Computed values

[G0W0@r2SCAN, with spin-orbit coupling where it matters, at 300 K] Ca₁₀InNb₅O₂₄ in P-1, no. 2, start: r²SCAN, carriers: electrons: conduction-band density of states mass from G₀W₀ = 2.76 m_0
[G0W0@r2SCAN, with spin-orbit coupling where it matters, at 300 K] HfTeO₅ in C2/c, no. 15, start: r²SCAN, carriers: electrons: conduction-band density of states mass from G₀W₀ = 0.62 m_0
[G0W0@r2SCAN, with spin-orbit coupling where it matters, at 300 K] AgIn₂PSe₂ in I-4m2, no. 119: conduction-band density of states mass from G₀W₀ = 0.08 m_0
[G0W0@r2SCAN, with spin-orbit coupling where it matters, at 300 K] InSbSe₃ in Pnma, no. 62: conduction-band density of states mass from G₀W₀ = 0.78 m_0
[G0W0@r2SCAN, with spin-orbit coupling where it matters, at 300 K] La₁₀MgTi₇O₃₀ in P3, no. 143: conduction-band density of states mass from G₀W₀ = 3.16 m_0
[G0W0@r2SCAN, with spin-orbit coupling where it matters, at 300 K] monoclinic RbTaO3 in C2/m: conduction-band density of states mass from G₀W₀ = 4.14 m_0
[G0W0@r2SCAN, with spin-orbit coupling where it matters, at 300 K] M'-type LuTaO₄: conduction-band density of states mass from G₀W₀ = 3.74 m_0
[G0W0@r2SCAN, with spin-orbit coupling where it matters, at 300 K] InAlSb2 in P-4m2, start: r²SCAN, carriers: electrons: conduction-band density of states mass from G₀W₀ = 0.11 m_0
[G0W0@r2SCAN, with spin-orbit coupling where it matters, at 300 K] Ag2InGaSe4 in I-4: conduction-band density of states mass from G₀W₀ = 0.11 m_0
[G0W0@r2SCAN, with spin-orbit coupling where it matters, at 300 K] tetragonal BaTiO3 in P4mm: conduction-band density of states mass from G₀W₀ = 1.46 m_0
[G0W0@r2SCAN, with spin-orbit coupling where it matters, at 300 K] In4Se3S in R3m, start: r²SCAN, carriers: electrons: conduction-band density of states mass from G₀W₀ = 0.15 m_0
[G0W0@r2SCAN, with spin-orbit coupling where it matters, at 300 K] InSbTe in Pnma, no. 62: conduction-band density of states mass from G₀W₀ = 0.53 m_0